Computed values

PBEsol run on Sr₄GeTeI₂ in No. 10, neutral tellurium-on-strontium antisite (TeSr) (next to 2 Ge, 3 I and 1 Te), 32-atom cell, from the pure elements finished: defect formation energy = 0.54 eV
r2SCAN run on strontium palladium fluoride SrPdF₆ in No. 148, neutral strontium self-interstitial (Srᵢ), 32-atom cell, from the pure elements finished: defect formation energy = -7.36 eV
LDA run on hafnium palladium phosphide HfPd₂P₂ in No. 164, neutral vacancy on the palladium sublattice (VPd), 30-atom cell, from the pure elements (remark: doubtful: it includes the strain energy of another functional's geometry) finished: defect formation energy = 1.47 eV
PBEsol run on Mg-In compound Mg₃In in No. 194, neutral magnesium-on-indium antisite (MgIn), 24-atom cell, In-rich finished: defect formation energy = 0.60 eV
r2SCAN run on HgGa2Se3Te in P1, neutral Te vacancy, 35-atom cell, from the pure elements finished: defect formation energy = 1.68 eV
HSE06 run on calcium antimonide CaSb in No. 189, neutral calcium self-interstitial (Caᵢ), 36-atom cell, Sb-rich (remark: doubtful: it includes the strain energy of another functional's geometry) finished: defect formation energy = 1.67 eV
PBEsol run on Pb₂SrO₂Cl₂ in No. 12, neutral vacancy on the strontium sublattice (VSr), 28-atom cell, from the pure elements (remark: doubtful: it includes the strain energy of another functional's geometry) finished: defect formation energy = 7.37 eV
HSE06 run on Mg5Ta3N8 in R-3m, neutral Ta vacancy, 32-atom cell, from the pure elements (remark: doubtful: it includes the strain energy of another functional's geometry) finished: defect formation energy = 10.02 eV
r2SCAN+D3(BJ) run on ordered In₀.₆₂₅Ga₀.₂₅Al₀.₁₂₅N in No. 156, neutral vacancy on the nitrogen sublattice (VN) (site 7 of 8), 48-atom cell, from the pure elements finished: defect formation energy = 1.83 eV
r2SCAN+D3(BJ)+SOC run on strontium rhodium silicide SrRh₄Si₃ in No. 123, neutral silicon-on-rhodium antisite (SiRh), 32-atom cell, from the pure elements (remark: doubtful: it includes the strain energy of another functional's geometry) finished: defect formation energy = 1.52 eV
r2SCAN run on GeSi₁₁ in No. 157, neutral germanium-on-silicon antisite (GeSi) (site 2 of 5), 36-atom cell, Ge-rich finished: defect formation energy = 0.06 eV
HSE06 run on HgAgPS₄ in No. 7, neutral phosphorus-on-mercury antisite (PHg), 28-atom cell, from the pure elements (remark: doubtful: it includes the strain energy of another functional's geometry) finished: defect formation energy = 2.33 eV